Zr2IBrCl2 [P-1] by HSE06 with spin-orbit coupling => difference between the minimum direct gap and the fundamental gap (HSE06+SOC) 0.08 eV
tetragonal SrLiN [P4_2/mmc] by HSE06 with spin-orbit coupling => difference between the minimum direct gap and the fundamental gap (HSE06+SOC) 0.59 eV
LiBa2NpO6 [Fm-3m] by HSE06 with spin-orbit coupling => difference between the minimum direct gap and the fundamental gap (HSE06+SOC) 0.01 eV
Ag2PdBr6 [C2/m] by HSE06 with spin-orbit coupling => difference between the minimum direct gap and the fundamental gap (HSE06+SOC) 0.50 eV
hexagonal Ca2NI [P6_3/mmc] by HSE06 with spin-orbit coupling => difference between the minimum direct gap and the fundamental gap (HSE06+SOC) 0.04 eV
CsCdBr3 [Pnma] by HSE06 with spin-orbit coupling => difference between the minimum direct gap and the fundamental gap (HSE06+SOC) 0.00 eV
rhombohedral Pb2SeS [R-3m] by HSE06 with spin-orbit coupling => difference between the minimum direct gap and the fundamental gap (HSE06+SOC) 0.00 eV
SrCaPb [Pnma] by HSE06 with spin-orbit coupling => difference between the minimum direct gap and the fundamental gap (HSE06+SOC) 0.01 eV